Simulation summary

Crystal  Space group  Case  Method  Result
δ-SnAu  P63/mmc  +2% [11-20] uniaxial strain, lateral dimensions fixed  GGA-PBEsol  density of states within about 0.2 eV of the Fermi level 0.325 states/eV per atom; mean Fermi velocity 11.35 10⁵ m/s; energy relative to the unstrained cell 2.878 meV/atom; uniaxial stress, positive in tension 2.093 GPa
Ni2ScSe3F  P-6m2  lattice fixed to that of ScZn2Se3F  GGA-PBEsol  density of states within about 0.2 eV of the Fermi level 0.735 states/eV per atom
Pt6FeMn  Fm-3m  -  r²SCAN  density of states within about 0.2 eV of the Fermi level 0.683 states/eV per atom; spin polarisation near the Fermi level -0.17 %; shear modulus (Hill average) 87.48 GPa; Young's modulus (Hill average) 233.5 GPa; elastic constant C11 315.0 GPa; elastic constant C12 195.1 GPa
NbVN2  P3m1  at a pressure of 6 GPa  GGA-PBE  density of states within about 0.2 eV of the Fermi level 0.525 states/eV per atom; mean Fermi velocity 2.702 10⁵ m/s
PdCoGe2  P21  -  revPBE  density of states within about 0.2 eV of the Fermi level 0.505 states/eV per atom
SnLi4H4  I4/m  -  revPBE  density of states within about 0.2 eV of the Fermi level 0.153 states/eV per atom
AgHg  Pm-3m  -  GGA-PBEsol  density of states within about 0.2 eV of the Fermi level 0.281 states/eV per atom; mean Fermi velocity 12.93 10⁵ m/s; elastic constant C11 91.66 GPa; elastic constant C12 92.19 GPa; elastic constant C44 37.35 GPa
RePtSe2Te2  Pm  -  LAK  density of states within about 0.2 eV of the Fermi level 0.399 states/eV per atom
Al3Cu2Ru5  P2/m  at a pressure of 10 GPa  PW91  density of states within about 0.2 eV of the Fermi level 1.029 states/eV per atom
BiCuTe2  R3m  -  GGA-PBE  density of states within about 0.2 eV of the Fermi level 0.383 states/eV per atom; mean Fermi velocity 4.139 10⁵ m/s
SiGe  I-4m2  -  GGA-PBE  density of states within about 0.2 eV of the Fermi level 0.374 states/eV per atom; mean Fermi velocity 13.13 10⁵ m/s
Cu2RhTa  P4/mmm  -  GGA-PBEsol  density of states within about 0.2 eV of the Fermi level 1.024 states/eV per atom; mean Fermi velocity 2.920 10⁵ m/s; Drude plasma energy (mean over directions) 4.707 eV; Drude plasma energy (in the basal plane) 5.142 eV; Drude plasma energy (along c) 3.685 eV; resistivity times mean free path, ρλ (mean over directions) 8.100 10⁻¹⁶ Ω m²
MnPtNi6  Pmm2  -  GGA-PBEsol  density of states within about 0.2 eV of the Fermi level 1.379 states/eV per atom; spin polarisation near the Fermi level -54.49 %; largest spin moment on one atom 3.196 μB
FeScLa2O6  P4/mmm  at a pressure of 3 GPa  LDA  density of states within about 0.2 eV of the Fermi level 0.410 states/eV per atom; spin polarisation near the Fermi level -78.18 %
Ni3PtSi4  Pm  -  PW91  density of states within about 0.2 eV of the Fermi level 0.301 states/eV per atom
MoWSi2C4  P3m1  +1% (0001) biaxial strain  GGA-PBEsol  density of states within about 0.2 eV of the Fermi level 0.378 states/eV per atom; energy relative to the unstrained cell 2.504 meV/atom; mean in-plane stress, positive in tension 4.093 GPa
MoCoSi  F-43m  on the lattice of HfCoSi  GGA-PBE  density of states within about 0.2 eV of the Fermi level 1.326 states/eV per atom; mean Fermi velocity 1.599 10⁵ m/s; largest spin moment on one atom 0.412 μB
Mo2WNb2  C2/m  uniaxial [010] strain of -1.2%  PW91  density of states within about 0.2 eV of the Fermi level 0.540 states/eV per atom
NiPdTi2Si4  Pm  uniaxial [001] strain of +2.4%  r²SCAN  density of states within about 0.2 eV of the Fermi level 0.432 states/eV per atom
Ga4Pd4ZrSr  P4mm  -1.5% (001) biaxial strain  GGA-PBEsol  density of states within about 0.2 eV of the Fermi level 0.539 states/eV per atom
CoSe  P63/mmc  -  r²SCAN  density of states within about 0.2 eV of the Fermi level 0.778 states/eV per atom; mean Fermi velocity 2.921 10⁵ m/s
SnNbS4  P-6m2  -  PBE+D3(BJ)  density of states within about 0.2 eV of the Fermi level 0.552 states/eV per atom
WNb  Cmmm  uniaxial [010] strain of -0.75%  r²SCAN  density of states within about 0.2 eV of the Fermi level 0.638 states/eV per atom; mean Fermi velocity 7.329 10⁵ m/s; energy relative to the unstrained cell 0.274 meV/atom; uniaxial stress, positive in tension -1.008 GPa
GaCuSSe  P-3m1  -  PBE+D3(BJ)  density of states within about 0.2 eV of the Fermi level 0.439 states/eV per atom